* monoclinic K₃Tl₂InI₆ [Cm, #8]: HSE enthalpy of formation -1.19 eV per atom
* cubic Rh₂CuSn [Fm3̄m, #225], fixed Rh₂CuGe cell: HSEsol density of states within about 0.2 eV of the Fermi energy 0.231 states/eV per atom, mean magnitude of the group velocity on the Fermi surface 8.927 10⁵ m/s
* tetragonal Ca₂ScTaO₆ [P4/mmm, #123]: GGA-PBEsol (remark: doubtful) mh* (harmonic average over directions) 0.756 m_e
* hexagonal CoNiP [P-62m]: HSE density of states within about 0.2 eV of the Fermi energy 0.247 states/eV per atom
* hexagonal AsTeCl [P6₃mc, #186], fixed AsSeCl cell: LC-ωPBE calculated minimum direct energy gap 5.791 eV
* C54 niobium disilicide: r²SCAN (remark: without LO-TO splitting) maximum zone-center phonon frequency (no LO-TO splitting) 416 cm⁻¹
* cubic Rh₂CuGa [Fm3̄m, #225]: GGA-PBEsol stiffness matrix element C44 126.7 GPa, polycrystalline Poisson's ratio ν (Hill average) 0.331, vL (polycrystal) 5.529 km/s, aggregate shear-wave velocity VS 2.777 km/s, Debye characteristic temperature from elastic data 394.9 K
* Sr2Ta2O7 [Cmcm], +3.38% shear strain between [100] and [001]: HSE calculated minimum direct energy gap 4.390 eV; vs measured: unstrained Sr2Ta2O7 (Cmcm): band gap = 4.5 eV
* Sr2Au2ZnSi5 [Amm2]: PET-OMat-S (machine-learned potential) volume per atom 20.1 Å³ per atom
* tetragonal CaMgAg [I4mm, #107]: HSE12s calculated band-gap energy 0.00 eV
* orthorhombic Zr₃AgAu₅Al₃ [Imm2, #44]: r²SCAN volume per atom 18.1 Å³ per atom
* orthorhombic Sr₂ZnO₃ [Pnma, #62]: PBE0 calculated minimum direct energy gap 5.025 eV
* Al5N2P3 [Imm2]: HSE electron band mass 0.40 m_e
* Ca4Co2NiPtN4 [Fmmm]: HSE calculated band-gap energy 0.00 eV
* monoclinic Sc₂InGaN₄ [P2/m, #10], +1.6% (001) biaxial strain: vdW-DF3-opt2 calculated band-gap energy 1.39 eV
* tetragonal TiPdAu [I4mm, #107], -1.5% (110) biaxial strain: PET-OMAD-S (machine-learned potential) (remark: without LO-TO splitting) maximum zone-center phonon frequency (no LO-TO splitting) 230 cm⁻¹
* orthorhombic MgAlInS₄ [P222, #16]: PET-OMat-S (machine-learned potential) volume per atom 24.0 Å³ per atom
* monoclinic Hf₂AlGe₂ [C2/m, #12]: r2SCAN+SOC density of states within about 0.4 eV of the Fermi energy 0.359 states/eV per atom
* tetragonal Zr₄TiIn [P4/mmm, #123]: r²SCAN enthalpy of formation -0.10 eV per atom
* Sn2PtS3Se3 [Cm], at 3 GPa: r2SCAN+rVV10 lowest zone-center optical phonon frequency (negative if imaginary) 59.67 cm⁻¹
* monoclinic Li₂Al₂SSe₃ [C2, #5]: LDA calculated band-gap energy 2.88 eV
* trigonal TaWMo₄ [P3̄m1, #164]: HSE calculated band-gap energy 0.00 eV
* rhombohedral Ca₄N₂ClI [R3̄m, #166], -1.2% (112̄0) biaxial strain: r2SCAN+D4 energy relative to the unstrained structure 2.490 meV atom⁻¹, mean in-plane normal stress in the tension-positive convention -1.644 GPa
* cubic TaAlAg₄ [F4̄3m, #216]: r²SCAN (remark: without LO-TO splitting) maximum zone-center phonon frequency (no LO-TO splitting) 311 cm⁻¹
* half-Heusler TiIrAs [F4̄3m, #216]: r²SCAN enthalpy of formation -0.99 eV per atom
* rhombohedral Cd₄Zn₃S₅Te₂ [R3m, #160], -0.5% (0001) biaxial strain: HSE volume per atom 25.4 Å³ per atom
* Ba2RuRhSn2 [P-4m2]: GGA-PBEsol density ρ 7.120 g/cc, avg. NN distance rNN 2.891 Å, lattice parameter a 4.593 Å, c-axis lattice parameter 7.915 Å, average nearest-neighbor distance at the 4-coordinate Sn site 2.654 Å
* rhombohedral FrPtCl₆ [R3̄m, #166]: PET-MAD-S 1.6 (machine-learned potential) volume per atom 29.4 Å³ per atom
* 1T-HfS2 [P-3m1], +2% uniaxial strain along [1-100]: LDA energy relative to the unstrained structure 3.452 meV atom⁻¹, longitudinal stress in uniaxial tension (+) or compression (−) 2.818 GPa
* CaPbF6 [R-3]: LDA (remark: doubtful: it relaxed to a cell whose proportions differ from the given one's by over 8%) mh* (harmonic average over directions) 4.062 m_e
* chalcopyrite zinc tin phosphide, +2.4% (100) biaxial strain: PBEsol+D3(BJ) calculated minimum direct energy gap 0.514 eV; vs measured: unstrained ZnSnP2 (I-42d): band gap = 1.66 eV (298 K, direct)
* orthorhombic Ta₂MoW₃ [Cmmm, #65]: HSE enthalpy of formation -0.06 eV per atom